Calculations on trigonal Na2PtC6N6 (No. 162) with r²SCAN-L yield a cell volume per atom of 16.6 Å³/atom.
Calculations on cubic AgZn5 intermetallic (No. 216) with PET-OMAD-S (machine-learned potential) yield a cell volume per atom of 14.5 Å³/atom.
Calculations on monoclinic HfZr3Ni2Ge2Si2 (No. 8) (-3% biaxial strain parallel to (010)) with DFT-PBEsol yield a cell volume per atom of 15.5 Å³/atom.
Calculations on monoclinic Ti2TaW6 intermetallic (No. 12) with HSE12 yield a cell volume per atom of 16.0 Å³/atom.
Calculations on hexagonal LaCu intermetallic (No. 194) with SevenNet-l3i5 (machine-learned potential) (remark: doubtful: it relaxed to a cell whose proportions differ from the given one's by over 8%) yield a cell volume per atom of 26.1 Å³/atom.
With MACE-MPA-0 (machine-learned potential), we obtain for orthorhombic magnesium tin hafnium oxide MgSnHfO4 (No. 74) a cell volume per atom of 14.5 Å³/atom.
With SevenNet-0+D3(BJ) (machine-learned potential), we obtain for tetragonal Ba2AgSbO6 (No. 87) (uniaxial strain ε = +2.4% along [001]) a cell volume per atom of 15.0 Å³/atom.
With DFT-PBEsol, we obtain for YGa2AlN4 (I-4) a cell volume per atom of 12.5 Å³/atom.